DFT results

* B4 zinc monoxide, complex of a Zn monovacancy and N incorporated on the O sublattice, net spin 1 μB at charge 0 and 2 μB at charge -1, in a metastable form at charge 0: HSE06 (remark: one charge is never the lowest (negative U); may be a broken-symmetry spin state; such energies were too low in their lab check) vertical luminescence energy for conduction-band electron capture, initial defect charge 0 0.95 eV, vertical absorption energy for exciting an electron from the defect at charge -1 to the conduction band 2.37 eV, vertical emission energy for radiative capture of a hole by the defect in charge state -1 0.17 eV, vertical absorption energy for exciting a valence band electron to the defect at charge 0 1.60 eV
* bilayer of α-In2Se3-type Ga2Te3 (fourfold side down) on α-In2Se3-type Ga2Te3 (fourfold side up) in AcBbA CbBaC stacking, sites lettered from the bottom, anions in capitals: LDA (remark: not checked against measurements; rough, as the gap is nearly or fully closed; a layer's own planes slip at some shifts, so it may keep its form only by symmetry) d_int (distance between the layers' facing atomic planes) 3.183 Å, frequency of the shearing vibration between rigid layers 14.0 cm^-1, layer-breathing phonon frequency with the layers treated as rigid 19.4 cm^-1
* α-cristobalite SiO2(101) with 4.9 single silanols per nm², band of the Si-O stretch of OH bonded to Si (mixed with the bend of OH bonded to Si; motion of the slab's own bonds; the lower in wavenumber of 2 such; one mode per cell) at the reacting site after the step O-HfCl3* + H2O2 → O-HfCl2(OOH)* + HCl (earlier: HfCl4 binds at O-H and loses Cl as HCl), 1.6 nm² cell: PBEsol (remark: such values missed their lab check in r2SCAN+rVV10; the product may have lower forms) harmonic vibrational wavenumber ν̃ 904 cm^-1
* MgZnO2 (Pmc21) with H on 3.12% of the O sites (1.3×10²¹ cm⁻³), ordered alloy, periodic array of neutral dopants, site beside 2 Mg and 2 Zn, at the undoped r2SCAN lattice, site symmetry m: r2SCAN (remark: not checked against measurements; another form is close in energy, and other methods may prefer it) spin–orbit coupling (SOC) contribution to the Fermi level position above the conduction band bottom for rigid-band filling of the pure host to the same electron density 0.000 eV